{"compound": "Ga3Al2N4P", "space_group": "Cm", "system": "+2% biaxial strain in the (010) plane", "method": "HSE06 hybrid DFT", "computed smallest direct gap [eV]": 0.925, "energy relative to the unstrained cell [meV/atom]": 11.17, "mean in-plane stress, positive in tension [GPa]": 7.065}
{"compound": "B3AlAsSb3", "space_group": "P3m1, no. 156", "method": "PET-OMAD-S (machine-learned potential)", "volume [Å³/atom]": 18.9}
{"compound": "Zn2HgCdS4", "space_group": "R3m, no. 160", "system": "-4.5% axial strain in the [11-20] direction", "method": "HSE06 hybrid DFT", "volume [Å³/atom]": 22.3}
{"compound": "Y3Sc5O4", "space_group": "C2", "method": "optB86b-vdW", "density of states within about 0.4 eV of the Fermi level [states/eV per atom]": 0.729}
{"compound": "CoV3Hf2", "space_group": "R-3m, no. 166", "method": "GGA-PBEsol", "bulk modulus [GPa]": 178}
{"compound": "ZrHf3O8", "space_group": "C2/m, no. 12", "method": "PET-OMat-S (machine-learned potential)", "volume [Å³/atom]": 12.8}
{"compound": "marcasite-type OsP2", "space_group": "Pnnm", "experiment": "formation enthalpy = -31.5 kcal/mol (298 K)", "method": "GGA-PBEsol", "energy of formation [eV/atom]": -0.60}
{"compound": "Zn2HgMg2S5", "space_group": "R3m, no. 160", "method": "r2SCAN meta-GGA", "lattice constant a [Å]": 3.955, "lattice constant c [Å]": 48.79, "density [g/cm³]": 4.072, "mean distance to the nearest neighbour [Å]": 2.398}